Calculated properties

1. NiCu3O6 in Cmmm, O-site H (H_{O}) (4-fold site), 1 of 18 replaced: HSE06 hybrid DFT electronic density of states near the Fermi level (within about 0.4 eV) 0.064 states/eV per atom, spin polarization P close to the Fermi level -71.17 %, total spin moment per cell 10 μB, maximum site-projected spin moment 1.067 μB
2. Mo3ReS4Se4 in Imm2, #44, neutral Re-on-Se antisite (next to 3 Mo), 24-atom supercell: rVV10 electronic density of states near the Fermi level (within about 0.4 eV) 0.510 states/eV per atom
3. MoIr5Al4 in P4/mmm, neutral Al-on-Mo antisite, 40-atom cell: DFT (PBEsol) electronic density of states near the Fermi level (within about 0.4 eV) 0.304 states/eV per atom
4. SrAg3Al2 in P6/mmm: r²SCAN+SOC electronic density of states near the Fermi level (within about 0.4 eV) 0.424 states/eV per atom
5. Ta4Cu3 in P6/mmm, neutral Cu-on-Ta antisite defect (Cu_{Ta}) (14-fold site), 28-atom supercell: mBEEF electronic density of states near the Fermi level (within about 0.4 eV) 0.835 states/eV per atom
6. TaNi4Cu in F-43m, neutral interstitial C (C_{i}), 24-atom supercell: DFT (PBEsol) electronic density of states near the Fermi level (within about 0.4 eV) 0.689 states/eV per atom
7. Fe4Pt5 in I4/mmm: r2SCAN meta-GGA electronic density of states near the Fermi level (within about 0.4 eV) 0.786 states/eV per atom, spin polarization P close to the Fermi level -53.54 %, maximum site-projected spin moment 3.335 μB
8. Nb2W5C2N5 in P-6m2: DFT-LDA electronic density of states near the Fermi level (within about 0.4 eV) 0.344 states/eV per atom